At the optB88-vdW//rev-vdW-DF2 level, the reaction Me-amd* → CH3NC(CH2)NCH3* + H* on Si-terminated CoSi2(111) (Me-amd: N,N'-dimethylacetamidinate) (remark: the same calculation in rev-vdW-DF2 missed its lab check) shows an activation energy from the adsorbed reactant of 0.95 eV. At the RPBE//rev-vdW-DF2 level, the reaction CH3C(CH2)CH2* → tmm* + H* on Mo(111) (tmm: trimethylenemethane) shows an activation energy from the adsorbed reactant of 0.46 eV.